Simulation summary

1. alpha-quartz O2Si (P3_221), complex of B substituting for Si and Mg substituting for Si, energetically preferred configuration in each charge state: DD-r2SCAN (remark: not checked against measurements) relaxation volume of the defect with charge -1, electron chemical potential at the VBM 17.7 Å³, charge-state -1 relaxation volume, Fermi level pinned to the conduction band edge -3.0 Å³, gradient of formation energy against tensile biaxial strain, (001) plane, charge -1, p-type limit (EF at VBM) -72 meV/%, rate of change of the formation energy with uniaxial-stress tensile strain along [100], q = -1, Fermi energy at the valence band edge, lowest value over orientations -79 meV/%, max. dE_f/dε over orientations (uniaxial stress ∥ [100], tensile ε > 0, q = -1, EF = E_VBM) 6 meV/%
2. monoclinic HfO2 (P21/c), Ba on Hf's site next to Sn on Hf's site, in its lowest form at each charge: DD-r2SCAN (remark: not checked against measurements) relaxation volume of the defect with charge -1, electron chemical potential at the VBM 19.7 Å³, charge-state -1 relaxation volume, Fermi level pinned to the conduction band edge 18.4 Å³